Formula; Space group; Functional; Result
Na2AgNiBr6; P1; r²SCAN+U+rVV10; "⟨q_Bader⟩(Na) 0.87 e; ⟨q_Bader⟩(Ag) 0.66 e; ⟨q_Bader⟩(Ni) 1.01 e; ⟨q_Bader⟩(Br) -0.57 e"
Yb2InGe2; P4/mbm; r2SCAN; "⟨q_Bader⟩(Yb) 1.35 e; ⟨q_Bader⟩(In) -0.29 e; ⟨q_Bader⟩(Ge) -1.21 e"
WMo3; Cmmm; r2SCAN; "⟨q_Bader⟩(W) -0.11 e; ⟨q_Bader⟩(Mo) 0.04 e"
CaY2Cu; P4/mmm; r2SCAN; "⟨q_Bader⟩(Ca) 1.09 e; ⟨q_Bader⟩(Y) 0.54 e; ⟨q_Bader⟩(Cu) -2.17 e"